DFT results

We ran PET-OMat-S (machine-learned potential) on a two-dimensional structure of MoTe2 (molybdenum ditelluride) (remark: without LO-TO splitting) and found that its top zone-centre optical mode is 292 cm^-1.
When BaCaTi2O6 in P4/mmm is calculated with CHGNet 0.3.0+D3(BJ) (machine-learned potential), the cell volume per atom is 12.2 Å³ per atom.
When zinc blende Si0.5Ge0.5 is calculated with PET-OMAD-S (machine-learned potential), the G_H is 46.31 GPa, the polycrystalline Young's modulus (Hill) is 115.6 GPa, the elastic stiffness c11 is 120.8 GPa, the elastic stiffness c12 is 54.43 GPa, the elastic stiffness c44 is 57.91 GPa and the Poisson's ratio from the Hill-averaged bulk and shear moduli is 0.248.
When scandium yttrium nitride (Sc5YN6) in P4/mmm is calculated with PBEsol, the elastic stiffness c44 is 156.1 GPa, the Poisson's ratio from the Hill-averaged bulk and shear moduli is 0.195, the longitudinal acoustic velocity (polycrystalline average) is 9.301 km s⁻¹, the polycrystalline transverse sound velocity is 5.726 km s⁻¹ and the Debye temperature Θ_D from the average sound velocity is 827.0 K.
We ran PBE on cobalt hafnium silicide (Co4Hf4Si7) in I4/mmm (biaxially strained by +1% in the (001) plane) and found that its cell volume per atom is 14.1 Å³ per atom.
We ran r²SCAN on PbCl2 in P42/mnm and found that its D_calc is 4.583 g/cm3, its average nearest-neighbor distance is 2.889 Å, its lattice parameter along the a axis is 6.745 Å, its cell parameter along the c axis is 4.429 Å and its avg. NN distance at the Pb site (6 neighbors) is 2.900 Å. In the lab, PbCl2 (cotunnite, Pnma) shows a density of 5.8 g/cm³ (298 K).
When CPtSiSn in P3m1 (at p = 9 GPa) is calculated with PBE, the cell volume per atom is 15.5 Å³ per atom.
When Ti3Cu2Al intermetallic in Pmmn (+1.6% [010] uniaxial strain) is calculated with EAM (force field) (remark: doubtful: it relaxed to a cell whose proportions differ from the given one's by over 8%), the E_strained − E_unstrained is 0.363 meV atom⁻¹ and the uniaxial stress (+ tensile, − compressive) is 0.433 GPa.
When ordered HfS0.25Se1.75 in Cm (biaxially strained by +2.4% in the (100) plane) is calculated with PBE0@PBE, the computed energy band gap is 1.86 eV.
When niobium tungsten sulfide (NbWS4) in P-6m2 is calculated with PBE, the density of states N(E) averaged over approximately E_F ± 0.2 eV is 0.415 states/eV per atom.
We ran PBE on TiSn3O8 in Immm (-4.5% uniaxial strain along [100], other dimensions held) and found that its average nearest-neighbor distance is 1.991 Å, its min. Ti–1NN distance is 1.942 Å and its longest Ti bond length in the first coordination shell is 2.008 Å.
When CdMgW2O8 in P2 is calculated with SevenNet-l3i5 (machine-learned potential), the bulk modulus B is 122 GPa.